Simulation summary

Compound	System	Theory	Remark	Infrared intensity (per cell, summed over both in-plane directions) [km/mol]
amorphous SiO2 with 4.1 F per nm²	band of the antisymmetric Si-F stretch of F bonded to Si (one mode per cell), 1.5 nm² cell	PBEsol	not checked against measurements; one small patch, and a learned potential made the glass; rough, from few k-points	160
hydrogen-terminated silicon (100)-(2×1) with one hydrogen atom at each end of every dimer	band of the wag of CH2 bonded to C and Si (mixed with the rock of CH3 bonded to C; one mode per cell) at the reacting site after the step Si-H* + Si(nPr)Cl3 → Si-Si(nPr)Cl2* + HCl, lateral cell size 1.2 nm²	PBEsol	not checked against measurements; the product may have lower forms; rough, from few k-points	1.0
β-Si₃N₄(0001) with 6.0 NH₂/nm² and 6.0 NH/nm²	band of the scissor of NH2 bonded to Si (one mode per cell) at the reacting site after the step N-H* + SiH3(NiPr2) → N-SiH3* + HNiPr2, lateral cell size 1.5 nm²	PBEsol	not checked against measurements; the product may have lower forms; rough, from few k-points	7.5